DFT results

| Crystal | Space group | System | Functional | Work function [eV] |
|---|---|---|---|---|
| Sc4ZrN5 | I4/m | (310) surface | r2SCAN+rVV10 | 2.41 |
| hexagonal Ti8Ga5C4 (0001) surface | P-6m2, No. 187 | - | r2SCAN | 4.49 |
| orthorhombic CoNi2Si3 (111) surface | Cmmm, No. 65 | - | r2SCAN | 4.94 |
| cubic Fe6Ga2N (110) surface | Fm-3m, No. 225 | - | r2SCAN | 4.19 |
| rhombohedral Ta2InC (0001) surface | R-3m, No. 166 | - | r2SCAN | 4.04 |
| TiNi2Pt | Cmcm | (001) surface, no spin | r2SCAN | 5.00 |
| tetragonal Hf3Ge (130) surface | I-4, No. 82 | - | r2SCAN | 3.61 |
| tetragonal Sc2Ti3C2N3 (001) surface | I4/mmm, No. 139 | - | r2SCAN | 2.53 |
| rhombohedral Zr2WOs3 (20-25) surface | R-3m, No. 166 | - | r2SCAN | 3.76 |
| inverse Heusler Fe2CoSi (110) surface | - | - | r2SCAN | 4.78 |
| rhombohedral TiTa2Au2C2 (0001) surface | R-3m, No. 166 | - | r2SCAN | 4.18 |
| Ca3Y3Al2 | Im-3m | (411) surface | r2SCAN | 2.98 |
| orthorhombic ScGe2 (scandium digermanide) | Cmcm, No. 63 | (131)-oriented surface | r2SCAN | 4.06 |
| monoclinic Mo2P (dimolybdenum phosphide) | P2_1/m, No. 11 | (10-1)-oriented surface | r2SCAN | 4.43 |
| HfGeTe | P4/nmm | (001) surface | r2SCAN+rVV10 | 4.83 |
| Rb2PtGe2 | P-1 | (10-1) surface | r2SCAN+rVV10 | 1.64 |
| orthorhombic YPd4Cu6Au2 (100) surface | Immm, No. 71 | - | r2SCAN | 4.40 |
| orthorhombic Zr3Fe2Ge2Si (010) surface | Cmcm, No. 63 | - | r2SCAN | 3.69 |
| monoclinic Hf2CI2 (100) surface | P2_1/m, No. 11 | - | r2SCAN+rVV10 | 3.91 |
| tetragonal TiAl2Ge (114) surface | I4/mmm, No. 139 | - | r2SCAN | 4.20 |
| LiCr4N5 | R-3m | (10-14) surface | r2SCAN | 4.62 |
| Heusler Co2NbAl (331) surface | - | - | r2SCAN | 4.40 |
| tetragonal BaMgGa (001) surface | P4/nmm, No. 129 | - | r2SCAN | 2.02 |
| rhombohedral Sc3WRu4 (10-10) surface | R-3m, No. 166 | - | r2SCAN | 3.62 |